Compound & Symmetry & System & Functional & Remark & Result \\
\hline
diamond cubic Si & Fd-3m & Pt on Si's site next to S on Si's site, charge 0, spin 1, about C3v symmetry, nucleus: Si with 4 Si at 2.36 Å, 7.7 Å from the atom with the most spin, mean of 6 alike & PBEsol on HSE06 geometries & the ground state is unsure; a mean over unlike nuclei or directions; not a gapped ground state in this method; sensitive to the k-mesh & atomic spin population (Voronoi partitioning) 0.011 electrons \\
4H-carborundum & - & pair made of a S-for-C substitution and a N interstitial, 4H polytype, charge 0, spin 1/2, on the hexagonal site of C, about C1 symmetry, nucleus: Si with 4 C at 1.88 to 1.89 Å and 1 Si at 2.63 Å, 2.63 Å from the atom with the most spin & HSE06 & this charge is never the stable one & atomic spin population (Voronoi partitioning) 0.060 electrons; p-orbital spin population in the atom's PAW sphere 0.004 electrons; d contribution to the site's PAW-sphere spin magnetisation 0.014 electrons \\
m-hafnium(IV) oxide & - & pair made of a Ca-for-Hf substitution and a H interstitial, charge 0, spin 1/2, about C1 symmetry, nucleus: Hf with 7 O at 2.05 to 2.28 Å, 2.12 Å from the atom with the most spin & PBEsol on HSE06 geometries & this charge is never the stable one & atomic spin population (Voronoi partitioning) -0.005 electrons \\